When SiHCl3(ads) → SiCl3(ads) + H(ads) on TiSi2(111) (C54 phase, Si termination, Cl precoverage 10.3 nm⁻²) (slab cell with a surface area of 1.36 nm²) is calculated with harmonic transition-state theory on RPBE//rev-vdW-DF2 (remark: the surface itself rearranges; the layer rearranges into a lower form than its reference; the layer has a lower arrangement that the search missed; the barrier may be too high, as the path starts above the reactants' lowest state; counts from the reactant's rearranged layer; the top may be too high, as its layer is in a higher form than the reactant's; may include a further rebuilding of the surface; a lower path, on which other bonds change too, may exist; may be too fast, as any rise to the separated fragments isn't counted; the reactant is unbound in this method, so this means little), the 200 °C forward rate constant, log10(k/s⁻¹) is -5.3, the 300 °C forward rate constant, log10(k/s⁻¹) is -2.1 and the 400 °C forward rate constant, log10(k/s⁻¹) is 0.2.